First-principles data

Compound  Symmetry  System  Theory  Remark  Result
Ta3V4Sn  P4/mmm  -  r2SCAN+SOC  -  DOS near E_F (about ±0.4 eV) 1.083 states/eV per atom
Nb-Au compound Nb4Au  C2/m, #12  -  r2SCAN+rVV10  -  DOS near E_F (about ±0.2 eV) 0.864 states/eV per atom
NaBaSrO6At  F-43m, #216  -  PBEsol  -  calculated energy band gap 1.09 eV
Pd-Au-Ag compound Pd5AuAg2  Pbam, #55  neutral Ag vacancy, 32-site supercell, all Δμ = 0 relative to the elemental phases  r2SCAN+SOC  doubtful: it includes the strain energy of another functional's geometry  formation energy E_f 1.55 eV
MnAu2Sn6  Immm  (110) surface, 11.1 Å film  HSE06  -  DOS near E_F (about ±0.2 eV) 0.367 states/eV per atom; spin polarization near E_F -8.20 %; largest local magnetic moment (spin contribution) 4.368 μB
TaNb2SiC4  P3m1, #156  neutral C self-interstitial, 32-site supercell, all Δμ = 0 relative to the elemental phases  LDA  doubtful: it includes the strain energy of another functional's geometry  formation energy E_f 1.61 eV
Ti-Ni-Co-Al compound TiNiCo2Al10  I4/mmm, #139  -  WC  -  DOS near E_F (about ±0.4 eV) 0.424 states/eV per atom
Zr-Ni-Au-Al compound ZrNiAuAl  P-6m2, #187  neutral Zr vacancy (8-fold site), periodic cell with 32 atoms  PBEsol  -  DOS near E_F (about ±0.4 eV) 0.527 states/eV per atom
scandium chromium carbide Sc2CrC2  C2/m, #12  -  HSE06  -  DOS near E_F (about ±0.4 eV) 0.410 states/eV per atom
lead tin sulfide PbSnS2  P1, #1  P replacing S (site 2 of 6), substituted fraction x = 1/12  PBEsol  -  a-axis length 4.092 Å; b lattice parameter 7.079 Å; c-axis lattice parameter 10.88 Å; average distance from the impurity site to the 6 nearest atoms 2.855 Å; volume change per atom -0.927 %
SrBiBS4  P-1, #2  neutral S on the Bi site, 28-site supercell, all Δμ = 0 relative to the elemental phases  vdW-DF-cx  doubtful: it includes the strain energy of another functional's geometry  formation energy E_f 1.76 eV
magnesium manganese selenide Mg2MnSe3  Imm2, #44  -  r2SCAN  not the ground state  mean atomic volume 26.0 Å³/atom
tungsten germanide WGe2  I4/mmm, #139  Ag replacing W, substituted fraction x = 1/9  HSE06  doubtful: it includes the strain energy of another functional's geometry  substitutional energy 2.41 eV
Nb-Ga compound Nb5Ga3  I4/mcm, #140  (1 0 1) facet, t_film = 4.5 Å  BEEF-vdW  -  workfunction 4.27 eV
Hf2GeSiO8  Cmm2, #35  Er replacing Hf (site 1 of 2), substituted fraction x = 1/8  HSEsol  doubtful  calculated largest energy gap near the Fermi level 4.107 eV
barium calcium rhodium germanide BaCaRh2Ge2  P4mm, #99  Sb replacing Ge (site 2 of 2), substituted fraction x = 1/8  r2SCAN-L  doubtful: the average over energy may be far from the value at the Fermi level itself, and can even change the other way  DOS near E_F (about ±0.4 eV) 0.528 states/eV per atom